1. amorphous In-Ga-Zn oxide (In:Ga:Zn = 1:4:1), O atom (bonded to 3 Ga at 1.80 to 2.03 Å), defect-free, quenched sample 6: HSE06 on r2SCAN geometries (remark: such values missed their lab check; a learned potential made the glass) NQCC C_Q for ¹⁷O 5.08 MHz
2. Re (rhenium) (P6_3/mmc, No. 194), unsupported (10-11) film with a thickness of 1.9 nm, made, 18 atomic layers thick, outermost Re layer on each side 0.35 Å from the subsurface layer before relaxation: r²SCAN N(EF) 0.817 states/(eV atom)